Calculated properties

Q: What does PBE0+D3(BJ)-ATM give for KLaZrSnO6 (I4/mmm) (remark: doubtful: it includes the strain energy of another functional's geometry)?
A: The energy of mixing from KLaSn2O6 and KLaZr2O6 in the P4/mmm structure is -16.88 meV/atom.

Task: estimate the AM05 result for K2La2Zr3SnO12 (I4mm) (remark: doubtful: it includes the strain energy of another functional's geometry).
Answer: energy of mixing from KLaSn2O6 and KLaZr2O6 in the P4/mmm structure -9.236 meV/atom